DFT results

r2SCAN+rVV10 gives Au2SbF8 (#12) an Au-5d N(E_F) per eV per Au atom of 0.20, a Sb-5s N(E_F) per eV per Sb atom of 0.001, a Sb-5p N(E_F) per eV per Sb atom of 0.001 and a F-2p N(E_F) per eV per F atom of 0.019.

r2SCAN+rVV10 predicts that CaBi3S6 (#11) has a Ca-3d N(E_F) per eV per Ca atom of 0.054, a Bi-6s N(E_F) per eV per Bi atom of 0.14, a Bi-6p N(E_F) per eV per Bi atom of 0.036 and a S-3p N(E_F) per eV per S atom of 0.44.